Simulation summary

r2SCAN+rVV10 run on pyrochlore Pb2Ta2O7 [Fd-3m], (211) surface finished: E_surf = 0.92 J m-2
r2SCAN meta-GGA run on Lu2Pt2O7 [Fd-3m] finished: ΔHf = -2.23 eV/atom
r2SCANh run on TiCu3AgTe4 [P-43m] finished: magnetization M = 0.00 μB per atom
r2SCAN meta-GGA run on (111) Cu7S4 surface [P-43m] finished: E_surf = 0.29 J m-2
G₀W₀@r2SCAN run on Hg3Cd4O7HCl [P2/m] finished: calculated G₀W₀ quasiparticle band gap = 2.41 eV
r2SCAN meta-GGA run on (11-20) ZrMgSr3O6 surface [R-3c] finished: E_surf = 1.00 J m-2
r2SCAN meta-GGA run on (11-20) MgSO3 surface [R-3] finished: E_surf = 0.38 J m-2
r2SCAN meta-GGA run on Ni3Ge2Si [P21/c] finished: shear modulus = 77 GPa
HSE06 hybrid DFT run on Sr6Ca2As2Te5 [R-3m] finished: calculated min. direct gap = 2.66 eV, calculated band gap with SOC = 2.13 eV
r2SCAN meta-GGA run on chalcopyrite MgSiP2 finished: ΔHf = -0.53 eV/atom
BEEF-vdW, on RPBE's structures run on (0001) Mo8Nb12Sc2Pd7Se8S32 surface [R3m], slab: large finished: O adsorption energy (BEEF-vdW) = 2.52 eV, E_ads of OOH (BEEF-vdW) = 3.76 eV, ΔΔE_ads(O − OOH) from DFT with BEEF-vdW = -1.24 eV
r2SCAN meta-GGA run on Sn18Pb8NaTe27 [Fm-3m] finished: magnetization M = 0.00 μB per atom
r2SCAN meta-GGA run on Y2Pb3O2 [I4/mmm], (109) surface finished: E_surf = 0.71 J m-2
r2SCAN meta-GGA run on Sr2KPCl2 [P63/mmc] finished: cell volume per atom = 30.7 Å³/atom
r2SCAN+rVV10 run on PdSrO3 [Cmcm] finished: cell volume per atom = 12.1 Å³/atom
r2SCAN+rVV10 run on OsSbS [P21/c] finished: density = 10.30 g/cm^3, formation energy with respect to competing phases = -51 meV atom⁻¹, cohesive energy (E_coh) = 5.17 eV/atom; vs expt.: density = 10.35 g/cm³ (arsenopyrite type, 298 K, X-ray density)
r2SCAN meta-GGA run on Ti8VB18 [P6/mmm] finished: density = 4.59 g/cm^3, formation energy with respect to competing phases = 3 meV atom⁻¹, cohesive energy (E_coh) = 6.76 eV/atom, electronic density of states at the Fermi level N(EF) = 0.19 per eV per atom
HSE06 hybrid DFT run on Be6Zn4Ge3Si7N20 [P21] finished: calculated Eg = 5.21 eV
r2SCAN meta-GGA run on pure-silica chabazite (SiO2) [R-3m], (10-14) slab finished: E_surf = 0.99 J m-2; vs expt.: SiO2 (phase not stated): mean surface energy = 0.287 J/m² (surface free energy in vacuo)
r2SCAN meta-GGA run on (0001) Hf2BBi2 surface [P-3m1] finished: E_vac − EF = 4.69 eV
GW (G₀W₀@r2SCAN) run on P2S7 [P-1] finished: calculated Eg = 3.41 eV
G₀W₀@r2SCAN run on chalcopyrite BeSiAs2 finished: calculated G₀W₀ quasiparticle band gap = 1.91 eV
r2SCAN meta-GGA run on NbZrBa2O6 [R-3m], neutral zirconium monovacancy (V_Zr), zirconium-rich environment finished: formation energy E_f = 1.15 eV
r2SCAN+rVV10 run on PdBa2Si3 [Pmm2] finished: shear modulus = 38 GPa, modulus of elasticity in tension = 95 GPa
r2SCAN+rVV10 run on La4TlNa3Se8 [R-3m] finished: shear modulus = 22 GPa, modulus of elasticity in tension = 55 GPa
HSE06 hybrid DFT run on BiTa3O9 [P21/m] finished: ΔHf = -2.62 eV/atom
r2SCAN meta-GGA run on ZnNi2Si [Fm-3m] finished: shear modulus = 54 GPa, modulus of elasticity in tension = 148 GPa
r2SCAN+rVV10 run on BaSi7P10 [P1] finished: cell volume per atom = 20.4 Å³/atom
r2SCAN+rVV10 run on (001) Au2PdCs2 surface [Cmce] finished: E_vac − EF = 2.65 eV
r2SCAN meta-GGA run on (213) Ga4Ni16Ta6Ge3 surface [I4/mmm], NM calculation finished: E_surf = 2.25 J m-2
r2SCAN+rVV10 run on Zn2BiLi3O6 [C2/m] finished: density = 6.37 g/cm^3, formation energy with respect to competing phases = 12 meV atom⁻¹, cohesive energy (E_coh) = 4.01 eV/atom
r2SCAN+rVV10 run on (001) GdSI surface [Pmmn] finished: IP = 6.95 eV